DFT results

Calculations on the (100) surface of W₁₀Ta₅Rb₄N₂₀ (space group #25) with r2SCAN+rVV10 yield a workfunction of 2.09 eV.
With r²SCAN, we obtain for the (110) surface of GaNi₂Si₂ (space group #139) (spin-paired calculation) a workfunction of 4.40 eV.
Calculations on the (016) surface of NiPd3Si4 (space group P21/m) (no spin) with r²SCAN yield a workfunction of 4.69 eV.
With r²SCAN, we obtain for the (102) surface of FeTcTi₂ (space group #123) a workfunction of 3.70 eV.
With r2SCAN+rVV10, we obtain for the (10-12) surface of Sr2Ca3As3 (space group P63/mcm) a workfunction of 2.85 eV.
With r²SCAN, we obtain for the (001) surface of GaReSi (space group #129) a workfunction of 3.90 eV.
Calculations on the (010) surface of In₂PdY (space group #63) with r²SCAN yield a workfunction of 3.43 eV.
Calculations on the (101) surface of orthorhombic NiGe (space group #62) (spin-paired calculation) with r²SCAN yield a workfunction of 4.94 eV.
Calculations on the (081) surface of V₅B₆ (space group #65) with r²SCAN yield a workfunction of 4.74 eV.
With r²SCAN, we obtain for the (10-12) surface of TaHfBa₂O₆ (space group #164) a workfunction of 1.66 eV.
Calculations on the (001) surface of Ga₂PtMg (space group #63) with r²SCAN yield a workfunction of 4.22 eV.
With r²SCAN, we obtain for the (11-22) surface of Zr₅N₆ (space group #194) a workfunction of 2.60 eV.
Calculations on the (411) surface of Pd₈Ti (space group #139) with r²SCAN yield a workfunction of 4.80 eV.
With r2SCAN+rVV10, we obtain for the (101) surface of VGaAl2 (space group I4/mmm) a workfunction of 4.55 eV.
With r²SCAN, we obtain for the (0001) surface of Zr4SiN3 (space group P63/mmc) a workfunction of 4.74 eV.
With PBEsol, we obtain for the (102) surface of Co₂UB₂ (space group #139) (spin-paired calculation) a workfunction of 4.18 eV.
Calculations on the (112) surface of Ga₅CoSc (space group #123) (spin-paired calculation) with r²SCAN yield a workfunction of 4.53 eV.
With r²SCAN, we obtain for the (105) surface of Mo₂W₂Ta (space group #129) a workfunction of 4.66 eV.
With r²SCAN, we obtain for the (001) surface of Hf6Hg4C5 (space group C2/m) a workfunction of 4.43 eV.
With r²SCAN, we obtain for the (01-15) surface of Al₂Sc₄N₃ (space group #164) a workfunction of 3.08 eV.
Calculations on the (010) surface of Mn2CoSn (space group Imm2) with r²SCAN yield a workfunction of 4.40 eV.
With r²SCAN, we obtain for the (131) surface of Ta₂Ti₄C₅ (space group #12) a workfunction of 3.86 eV.
With r²SCAN, we obtain for the (111) surface of tulameenite (CuPt₂Fe) a workfunction of 5.14 eV.
Calculations on the (100) surface of Pt₇Ta (space group #123) with r²SCAN yield a workfunction of 5.20 eV.